Simulation summary

Ba2 Fe1 O6 Ta1 in P4/mmm, transition: Néel
functional: r²SCAN fit to orders
mean-field T_N from exchange constants fitted to magnetic orderings: 843 K
Curie-Weiss temperature from energy mapping: -787 K
width of the magnon spectrum from mapping the energies of magnetic orders onto a spin model: 95 meV
magnon velocity from energy mapping: 39.5 km s⁻¹

LiNbO3-type FeGaO3 in R3c, transition: Néel
functional: r²SCAN+U fit to orders, mean field
mean-field T_N from exchange constants fitted to magnetic orderings: 590 K

F6 Fe1 Li3 in R3, transition: Néel
functional: r²SCAN+U fit to orders, mean field
mean-field T_N from exchange constants fitted to magnetic orderings: 3 K

LaCrO3 in Pnma, transition: Néel
functional: r²SCAN fit to orders
mean-field T_N from exchange constants fitted to magnetic orderings: 296 K
Curie-Weiss temperature from energy mapping: -335 K
width of the magnon spectrum from mapping the energies of magnetic orders onto a spin model: 52 meV
magnon velocity from energy mapping: 18.1 km s⁻¹
expt.: Curie-Weiss temperature = -430 K (orthorhombic distorted perovskite, magnetic susceptibility)